According to LDA, Sc-doped polar orthorhombic Hf0.75Zr0.25O2 (Pca2₁) with Sc on 6.25% of cation sites and charge-compensating vacancies on 1.56% of O sites (stress-free, one quasi-random Hf23Zr7Sc2O63 cell, uniform polarization reversal through the tetragonal structure) (remark: not checked against measurements) has a switching barrier of 49.8 meV per formula unit, an energy of the reversed state relative to the start, with the dopants left in place of 5.5 meV per formula unit and a spontaneous polarization (half the charge switched along c) of 52.9 μC/cm². At the HSE06 on r2SCAN+rVV10 geometries level, O-deficient orthorhombic Pca2_1 ZrO2 with uncompensated vacancies on 1.56% of the O sites ((111) film at 0% biaxial strain, Zr32O63 cell, uniform polarization reversal through the tetragonal structure) (remark: not checked against measurements) shows a switching barrier of 39.3 meV per formula unit. According to r2SCAN+rVV10, wurtzite-structure AlN containing 16.7 at.% zinc and 16.7 at.% zirconium relative to total cations ((0001) film at +2% biaxial strain, one quasi-random Al32Zn8Zr8N48 cell, lowest unconstrained path found for polarization reversal in 48 formula units) (remark: not checked against measurements) has a switching barrier of 62.3 meV per formula unit. At the HSE06 on r2SCAN+rVV10 geometries level, Sr/W co-substituted Pca2₁ Hf0.5Zr0.5O2 (Sr on 3.12% of cation sites, W on 3.12% of cation sites) (stress-free, one quasi-random Hf15Zr15SrWO64 cell, uniform polarization reversal through the tetragonal structure) (remark: not checked against measurements; probably an upper bound) shows a switching barrier of 37.3 meV per formula unit. At the r2SCAN+rVV10 level, polar orthorhombic ZrO2 (space group 29) with a cation-site Ce fraction of 12.5% ((111) film at +2% biaxial strain, one quasi-random Zr28Ce4O64 cell, uniform polarization reversal through the tetragonal structure) (remark: not checked against measurements; probably an upper bound) shows a switching barrier of 14.9 meV per formula unit. At the r²SCAN level, La-doped polar orthorhombic ZrO2 (Pca2₁) with La on 6.25% of cation sites and charge-compensating vacancies on 1.56% of O sites ((111) film at +1% biaxial strain, one quasi-random Zr30La2O63 cell, lowest unconstrained path found for polarization reversal in 32 formula units) (remark: not checked against measurements) shows a switching barrier of 36.9 meV per formula unit. According to r2SCAN+rVV10, the polar o-phase of Hf0.5Zr0.5O2 (Pca2₁) ((011) film at +1% biaxial strain, one quasi-random Hf16Zr16O64 cell, uniform polarization reversal with the polar and spacer layers swapping roles) (remark: not checked against measurements) has a switching barrier of 64.9 meV per formula unit, a spontaneous polarization (half the charge switched along c) of 51.3 μC/cm² and a spontaneous polarization (normal to the film) of 35.9 μC/cm². According to HSE06 on r2SCAN+rVV10 geometries, Y-doped polar orthorhombic HfO2 (Pca2₁) with Y on 12.5% of cation sites and charge-compensating vacancies on 3.12% of O sites ((001) film at 0% biaxial strain, one quasi-random Hf28Y4O62 cell, uniform polarization reversal through the tetragonal structure) (remark: not checked against measurements; the tetragonal structure is distorted) has a switching barrier of 37.2 meV per formula unit. At the PBEsol level, wurtzite-structure ZnO containing 4.17 at.% sodium and 4.17 at.% yttrium relative to total cations (stress-free, one quasi-random Zn44Na2Y2O48 cell, uniform polarization reversal through the layered hexagonal structure) (remark: not checked against measurements) shows a switching barrier of 97.5 meV per formula unit, an energy of the reversed state relative to the start, with the dopants left in place of 4.2 meV per formula unit and a spontaneous polarization (half the charge switched along c) of 80.9 μC/cm². According to LDA, Ba/Mo co-substituted Pca2₁ HfO2 (Ba on 3.12% of cation sites, Mo on 3.12% of cation sites) (stress-free, one quasi-random Hf30BaMoO64 cell, uniform polarization reversal through the tetragonal structure) (remark: not checked against measurements) has a switching barrier of 55.1 meV per formula unit, an energy of the reversed state relative to the start, with the dopants left in place of -12.6 meV per formula unit and a spontaneous polarization (half the charge switched along c) of 55.9 μC/cm². At the HSE06 on r2SCAN+rVV10 geometries level, wurtzite-structure ZnO containing 25 at.% sodium and 25 at.% aluminum relative to total cations (stress-free, one quasi-random Zn24Na12Al12O48 cell, uniform polarization reversal through the layered hexagonal structure) (remark: not checked against measurements) shows a switching barrier of 74.0 meV per formula unit. According to r2SCAN+rVV10, polar orthorhombic (Pca21) HfO2 with Si on 3.12% of the cation sites and Ce on 3.12% of the cation sites (stress-free, one quasi-random Hf30SiCeO64 cell, uniform polarization reversal with the polar and spacer layers swapping roles) (remark: not checked against measurements; another path to the same state is lower) has a switching barrier of 63.3 meV per formula unit. According to HSE06 on r2SCAN+rVV10 geometries, polar orthorhombic (Pca21) Hf0.5Zr0.5O2 with S on 6.25% of the anion sites (stress-free, one quasi-random Hf16Zr16O60S4 cell, uniform polarization reversal with the polar and spacer layers swapping roles) (remark: not checked against measurements; may be too low, as this method's own top may lie elsewhere) has a switching barrier of 81.1 meV per formula unit. At the HSE06 on r2SCAN+rVV10 geometries level, Sr-doped polar orthorhombic Hf0.5Zr0.5O2 (Pca2₁) with Sr on 6.25% of cation sites and charge-compensating vacancies on 3.12% of O sites ((111) film at 0% biaxial strain, one quasi-random Hf15Zr15Sr2O62 cell, uniform polarization reversal with the polar and spacer layers swapping roles) (remark: not checked against measurements) shows a switching barrier of 53.3 meV per formula unit. At the HSE06 on r2SCAN+rVV10 geometries level, Zn-doped polar orthorhombic ZrO2 (Pca2₁) with Zn on 3.12% of cation sites and charge-compensating vacancies on 1.56% of O sites ((001) film at 0% biaxial strain, one quasi-random Zr31ZnO63 cell, lowest unconstrained path found for polarization reversal in 32 formula units) (remark: not checked against measurements) shows a switching barrier of 26.5 meV per formula unit. At the PBEsol level, polar orthorhombic Hf0.25Zr0.75O2 (space group 29) with a cation-site Ti fraction of 6.25% (stress-free, one quasi-random Zr23Hf7Ti2O64 cell, uniform polarization reversal with the polar and spacer layers swapping roles) (remark: not checked against measurements; another path to the same state is lower) shows a switching barrier of 80.1 meV per formula unit. At the PBEsol level, wurtzite Zn0.67Mg0.33O:Na (8.33% of cation sites) with compensating O vacancies (4.17% of O sites) (stress-free, one quasi-random Zn28Mg16Na4O46 cell, uniform polarization reversal through the layered hexagonal structure) (remark: not checked against measurements) shows a switching barrier of 53.4 meV per formula unit, an energy of the reversed state relative to the start, with the dopants left in place of 12.0 meV per formula unit and a spontaneous polarization (half the charge switched along c) of 73.0 μC/cm². At the PBEsol level, Sc/P co-substituted Pca2₁ HfO2 (Sc on 9.38% of cation sites, P on 9.38% of cation sites) (stress-free, one quasi-random Hf26Sc3P3O64 cell, uniform polarization reversal with oxygen crossing the cation planes, through Pbcm) (remark: not checked against measurements) shows a switching barrier of 152.1 meV per formula unit, an energy of the reversed state relative to the start, with the dopants left in place of 3.2 meV per formula unit and a spontaneous polarization (half the charge switched along c) of 75.5 μC/cm². According to PBEsol, polar orthorhombic (Pca21) Hf0.5Zr0.5O2 with Y on 12.5% of the cation sites and W on 6.25% of the cation sites (stress-free, one quasi-random Hf13Zr13Y4W2O64 cell, uniform polarization reversal with the polar and spacer layers swapping roles) (remark: not checked against measurements) has a switching barrier of 28.5 meV per formula unit, an energy of the reversed state relative to the start, with the dopants left in place of 4.2 meV per formula unit and a spontaneous polarization (half the charge switched along c) of 48.2 μC/cm². According to r²SCAN, polar orthorhombic (Pca21) HfO2 with Ba on 6.25% of the cation sites and compensating vacancies on 3.12% of the O sites ((111) film at -2% biaxial strain, one quasi-random Hf30Ba2O62 cell, lowest unconstrained path found for polarization reversal in 32 formula units) (remark: not checked against measurements; the path passes a structure below both polar states) has a switching barrier of 17.2 meV per formula unit. According to r2SCAN+rVV10, La/Nb co-substituted Pca2₁ ZrO2 (La on 6.25% of cation sites, Nb on 6.25% of cation sites) ((001) film at -2% biaxial strain, one quasi-random Zr28La2Nb2O64 cell, uniform polarization reversal with oxygen crossing the cation planes, through Pbcm) (remark: not checked against measurements) has a switching barrier of 100.6 meV per formula unit, an energy of the reversed state relative to the start, with the dopants left in place of 1.3 meV per formula unit and a spontaneous polarization (half the charge switched along c) of 65.8 μC/cm². According to HSE06 on r2SCAN+rVV10 geometries, wurtzite-structure AlN containing 12.5 at.% indium and 12.5 at.% lanthanum relative to total cations (stress-free, one quasi-random Al36In6La6N48 cell, uniform polarization reversal through the layered hexagonal structure) (remark: not checked against measurements) has a switching barrier of 303.0 meV per formula unit. According to r²SCAN, Al-doped polar orthorhombic Hf0.25Zr0.75O2 (Pca2₁) with Al on 6.25% of cation sites and charge-compensating vacancies on 1.56% of O sites (stress-free, one quasi-random Zr23Hf7Al2O63 cell, lowest unconstrained path found for polarization reversal in 32 formula units) (remark: not checked against measurements) has a switching barrier of 25.7 meV per formula unit. At the r2SCAN+rVV10 level, La-doped polar orthorhombic HfO2 (Pca2₁) with La on 6.25% of cation sites and charge-compensating vacancies on 1.56% of O sites ((111) film at +2% biaxial strain, one quasi-random Hf30La2O63 cell, uniform polarization reversal through the tetragonal structure) (remark: not checked against measurements; the tetragonal structure is distorted) shows a switching barrier of 57.6 meV per formula unit, an energy of the reversed state relative to the start, with the dopants left in place of 39.5 meV per formula unit, a spontaneous polarization (half the charge switched along c) of 42.5 μC/cm² and a spontaneous polarization (normal to the film) of 24.1 μC/cm².